First-principles data

1. intermetallic ErNiGa5 (P4/mmm, #123), at the lattice parameters of ScNiGa5: GGA-PBEsol avg. NN distance rNN 2.546 Å, average of the 14 shortest interatomic distances from the Er site 2.923 Å
2. intermetallic YAuPb (P63/mmc, #194), at the lattice parameters of YCuPb: r²SCAN avg. NN distance rNN 2.831 Å, average of the 3 shortest interatomic distances from the Au site 2.627 Å
3. PbGe3Se6 (Pm, #6), sheared by +2.25% between the [100] and [010] axes: r²SCAN+rVV10 avg. NN distance rNN 2.570 Å, minimum first-shell distance around Se 2.456 Å, longest Se–neighbour distance in the first coordination sphere 3.542 Å
4. Si5P, nanosheet, at the lattice parameters of As5P: GGA-PBEsol avg. NN distance rNN 2.297 Å, distance between the outermost atomic planes 3.912 Å, average of the 3 shortest interatomic distances from the Si site 2.364 Å
5. Ir2Co3AgNi2Al8 (Amm2, #38), at the lattice parameters of Ir2AgPt3Ni2Al8: r²SCAN avg. NN distance rNN 2.585 Å, average first-shell bond length around the Co site 2.751 Å
6. hcp Ru, sheared by +1.12% between the [1-100] and [0001] axes: r²SCAN avg. NN distance rNN 2.630 Å, minimum first-shell distance around Ru 2.630 Å, longest Ru–neighbour distance in the first coordination sphere 2.709 Å
7. LaAu2ZnGe (P4/nmm), on the lattice of LaAu2ZnSn: r²SCAN avg. NN distance rNN 2.754 Å, average of the 5 shortest interatomic distances from the Ge site 2.724 Å
8. manganese cadmium oxide Mn3CdO4 (Pmmm, #47), at the lattice parameters of Mg3CdO4: r²SCAN avg. NN distance rNN 2.145 Å, average of the 6 shortest interatomic distances from the Mn site 2.165 Å
9. intermetallic MgZr2Pt9 (P4/mmm, #123), at the lattice parameters of MgTi2Pt9: GGA-PBEsol avg. NN distance rNN 2.741 Å, average of the 12 shortest interatomic distances from the Zr site 2.767 Å
10. Li6PO5I (F-43m), +3% biaxial strain in the (001) plane, other dimensions held: HSE avg. NN distance rNN 1.891 Å, minimum first-shell distance around I 3.020 Å, longest I–neighbour distance in the first coordination sphere 3.062 Å
11. LaY3Hf4O14 (R-3m), -1.5% biaxial strain in the (0001) plane, other dimensions held: HSE avg. NN distance rNN 2.096 Å, minimum first-shell distance around Y 2.213 Å, longest Y–neighbour distance in the first coordination sphere 2.500 Å
12. intermetallic NbTa3Co7Cu (P3m1, #156), sheared by +1.5% between the [1-100] and [0001] axes: GGA-PBEsol avg. NN distance rNN 2.462 Å, minimum first-shell distance around Nb 2.736 Å, longest Nb–neighbour distance in the first coordination sphere 2.926 Å
13. Lu2CN2O2 (P63/mmc, #194), at the lattice parameters of In2CN2O2: r²SCAN avg. NN distance rNN 1.738 Å, average of the 3 shortest interatomic distances from the Lu site 2.122 Å
14. Fe3AlInSi3 (P-1), +2% biaxial strain in the (001) plane, other dimensions held: HSE avg. NN distance rNN 2.325 Å, minimum first-shell distance around Fe 2.235 Å, longest Fe–neighbour distance in the first coordination sphere 2.895 Å
15. Li2CdSn (Fm-3m), on the lattice of Li2CdGe: GGA-PBEsol avg. NN distance rNN 2.746 Å, average of the 8 shortest interatomic distances from the Sn site 2.746 Å
16. fcc Ar (Fm-3m, #225): r²SCAN+D3(BJ) (remark: doubtful) avg. NN distance rNN 3.745 Å, a-axis length 5.297 Å, average of the 12 shortest interatomic distances from the Ar site 3.745 Å; vs measured: a = 5.31 Å (fcc, lower-temperature entry of two)
17. barium molybdenum sulfide BaMoS4 (I41/a, #88), (001) plane strained biaxially by +2.4%, remaining dimensions unchanged: HSE avg. NN distance rNN 2.369 Å, minimum first-shell distance around S 2.179 Å, longest S–neighbour distance in the first coordination sphere 2.179 Å
18. TiPt2S3Se3 (P3m1, #156), (0001) plane strained biaxially by +1.6%, remaining dimensions unchanged: HSE06+D3 avg. NN distance rNN 2.448 Å, minimum first-shell distance around Pt 2.406 Å, longest Pt–neighbour distance in the first coordination sphere 2.469 Å
19. orthorhombic NiGe (Pnma), +1.5% shear strain between [010] and [100]: r²SCAN avg. NN distance rNN 2.324 Å, minimum first-shell distance around Ge 2.324 Å, longest Ge–neighbour distance in the first coordination sphere 2.487 Å
20. intermetallic Zr3Ir2RhIn3 (P-62m, #189), at the lattice parameters of Zr3Ir2RhAl3: r²SCAN avg. NN distance rNN 2.670 Å, average of the 4 shortest interatomic distances from the In site 2.625 Å
21. CuC2N3 (Cmcm, #63), sheared by +1.2% between the [001] and [100] axes: r²SCAN+D3(BJ) avg. NN distance rNN 1.293 Å, minimum first-shell distance around Cu 1.797 Å, longest Cu–neighbour distance in the first coordination sphere 1.797 Å
22. ordered In0.5Ga0.25Al0.25Sb0.5As0.5 (Cm, #8), +1.6% axial strain along [001] at fixed cross-section: r²SCAN avg. NN distance rNN 2.579 Å, minimum first-shell distance around Al 2.461 Å, longest Al–neighbour distance in the first coordination sphere 2.774 Å
23. strontium manganese cadmium phosphide SrMnCdP (P4/nmm, #129), at the lattice parameters of SrMnZnP: r²SCAN avg. NN distance rNN 2.570 Å, average of the 4 shortest interatomic distances from the Cd site 2.639 Å
24. platinum copper silver antimonide Pt4Cu3AgSb8 (P-3m1, #164), at the lattice parameters of Pt4Cu3AgBi8: r²SCAN avg. NN distance rNN 2.751 Å, average of the 6 shortest interatomic distances from the Sb site 2.893 Å
25. lanthanum lutetium oxide LaLuO3 (Pnma, #62), (100) plane strained biaxially by -3.6%, remaining dimensions unchanged: r²SCAN avg. NN distance rNN 2.190 Å, minimum first-shell distance around O 2.157 Å, longest O–neighbour distance in the first coordination sphere 2.471 Å
26. hafnium titanium nitride HfTiN (P4/nmm, #129), at the lattice parameters of HfCrN: r²SCAN avg. NN distance rNN 2.079 Å, average first-shell bond length around the Ti site 2.044 Å
27. intermetallic Zr8Fe3Pt (C222, #21), sheared by +2.4% between the [001] and [010] axes: r²SCAN avg. NN distance rNN 2.684 Å, minimum first-shell distance around Zr 2.623 Å, longest Zr–neighbour distance in the first coordination sphere 2.842 Å
28. zirconium nickel silicide ZrNi2Si2 (I4/mmm, #139), sheared by +2.25% between the [100] and [001] axes: r²SCAN avg. NN distance rNN 2.369 Å, minimum first-shell distance around Si 2.242 Å, longest Si–neighbour distance in the first coordination sphere 2.327 Å
29. Pb7S5Se2 (C2/m, #12), (001) plane strained biaxially by +3%, remaining dimensions unchanged: HSE avg. NN distance rNN 3.050 Å, minimum first-shell distance around S 3.031 Å, longest S–neighbour distance in the first coordination sphere 3.105 Å
30. intermetallic Pt5ZnAl2 (Cmmm, #65), at the lattice parameters of Ni5ZnAl2: r²SCAN avg. NN distance rNN 2.434 Å, average of the 12 shortest interatomic distances from the Pt site 2.528 Å
31. Ni2SiO4 (Fd-3m), +3% biaxial strain in the (001) plane, other dimensions held: r²SCAN avg. NN distance rNN 1.791 Å, minimum first-shell distance around Ni 2.070 Å, longest Ni–neighbour distance in the first coordination sphere 2.128 Å
32. B2 TiRu (Pm-3m, #221), +1.5% axial strain along [111] at fixed cross-section: r²SCAN avg. NN distance rNN 2.663 Å, minimum first-shell distance around Ru 2.663 Å, longest Ru–neighbour distance in the first coordination sphere 2.698 Å